Computed values

Crystal, Space group, Theory, Remark, "Near-Fermi-level density of states (DOS, window half-width ≈ 0.2 eV) [states/eV per atom]"
NbScGe2, Pmn2_1, PBE, doubtful, 0.269